Simulation summary

| crystal | space group | system | method | result |
|---|---|---|---|---|
| (110) Sr$_{2}$MgRhO$_{6}$ surface | I4/m, tetragonal | top layer Sr$_{2}$O$_{2}$, then O and, on the other side, top layer O, then MgRhO$_{2}$ | DFT-r2SCAN | mean E$_{surf}$ 1.22 J/m2; filled surface-state position with respect to the VB maximum 0.30 eV; mean tensile surface stress τ (in-plane average) 1.6 N/m |
| (101) InSbS$_{4}$ surface | P2/m, monoclinic | top layer a half-occupied layer of S, then In and, on the other side, top layer a half-occupied layer of S, then S and Sb | r2SCAN+rVV10 | mean E$_{surf}$ 0.40 J/m2; mean tensile surface stress τ (in-plane average) -0.1 N/m |
| (10$\bar{1}$0) LaYAg$_{2}$Sn$_{2}$ surface | P3m1, trigonal | top layer Sn (out of AgSn), then LaY and, on the other side, top layer Ag (out of AgSn), then AgSn | DFT-r2SCAN | mean E$_{surf}$ 1.27 J/m2; mean tensile surface stress τ (in-plane average) 1.5 N/m |
| (111) half-Heusler ScRhTe surface | - | top layer Te, then Rh and, on the other side, top layer Sc, then Rh | DFT-r2SCAN | mean E$_{surf}$ 1.42 J/m2; mean tensile surface stress τ (in-plane average) 0.9 N/m |
| L12 TaIr3 | Pm-3m | (100) surface, ending in TaIr over 2 Ir and, on the other side, ending in 2 Ir over TaIr | DFT-r2SCAN | mean E$_{surf}$ 3.57 J/m2; mean tensile surface stress τ (in-plane average) 3.4 N/m |
| (101) CuRuF$_{7}$ surface | Imma, orthorhombic | top layer 2 F, then 2 F and 2 F and, on the other side, top layer F, then Cu | DFT-r2SCAN | mean E$_{surf}$ 0.33 J/m2; filled surface-state position with respect to the VB maximum 0.15 eV; energy of the lowest unoccupied surface state below the CBM 0.30 eV; mean tensile surface stress τ (in-plane average) 0.3 N/m |
| (110) Sc$_{5}$Te$_{2}$ surface | Cmcm, orthorhombic | top layer Sc, then Sc, Sc and Sc and, on the other side, top layer Te, then Sc, Sc and Te | DFT-r2SCAN | mean E$_{surf}$ 0.91 J/m2; mean tensile surface stress τ (in-plane average) 1.9 N/m |
| (001) BiS$_{2}$ surface | C2/m, monoclinic | top layer S, then Bi and, on the other side, top layer S, then Bi, S and S | r2SCAN+rVV10 | mean E$_{surf}$ 0.31 J/m2; mean tensile surface stress τ (in-plane average) 0.4 N/m |
| (0001) Zr$_{6}$CoAl$_{2}$ surface | P$\bar{6}$2m, hexagonal | top layer Zr$_{3}$Co, then Zr$_{3}$Al$_{2}$ and, on the other side, top layer Zr$_{3}$Al$_{2}$, then Zr$_{3}$Co | DFT-r2SCAN | mean E$_{surf}$ 1.86 J/m2; mean tensile surface stress τ (in-plane average) 1.9 N/m |
| Gd3NbO7 | C2221 | (110) surface, ending in O over 2 O and, on the other side, ending in O over O, O and O | DFT-r2SCAN | mean E$_{surf}$ 1.04 J/m2; filled surface-state position with respect to the VB maximum 0.47 eV; mean tensile surface stress τ (in-plane average) 1.7 N/m |
| (110) weberite-type La$_{3}$TaO$_{7}$ surface | Cmcm, orthorhombic | top layer a half-occupied layer of O, then O and, on the other side, top layer a half-occupied layer of O, then 3 O | DFT-r2SCAN | mean E$_{surf}$ 0.92 J/m2; filled surface-state position with respect to the VB maximum 0.28 eV; mean tensile surface stress τ (in-plane average) 1.5 N/m |
| PrRe4Si2 | Cmmm | (001) surface, ending in PrRe2 over Re2Si2 and, on the other side, ending in Re2Si2 over PrRe2 | DFT-r2SCAN | mean E$_{surf}$ 2.67 J/m2; mean tensile surface stress τ (in-plane average) 1.0 N/m |
| (001) Ag$_{2}$ZnAlF$_{7}$ weberite surface | - | top layer F, then 2 F and, on the other side, top layer 4 F, then Ag$_{2}$Al$_{2}$ | DFT-r2SCAN | mean E$_{surf}$ 0.67 J/m2; filled surface-state position with respect to the VB maximum 1.34 eV; mean tensile surface stress τ (in-plane average) 0.6 N/m |
| (100) Y$_{2}$MgFeC surface | P4/mmm, tetragonal | top layer YMg, then YFeC and, on the other side, top layer YFeC, then YMg | DFT-r2SCAN | mean E$_{surf}$ 1.07 J/m2; mean tensile surface stress τ (in-plane average) 1.4 N/m |
| (100) Mn$_{2}$CoAl surface | F$\bar{4}$3m, cubic | top layer MnAl, then MnCo and, on the other side, top layer MnCo, then MnAl | DFT-r2SCAN | mean E$_{surf}$ 2.22 J/m2; mean tensile surface stress τ (in-plane average) 2.6 N/m |
| Ba3Zn6Si4TeO20 | C2/m | (010) surface, ending in Zn over 2 O and, on the other side, ending in Si2O4 over Zn2O2 | DFT-r2SCAN | mean E$_{surf}$ 1.24 J/m2; filled surface-state position with respect to the VB maximum 0.13 eV; energy of the lowest unoccupied surface state below the CBM 0.26 eV; mean tensile surface stress τ (in-plane average) 0.3 N/m |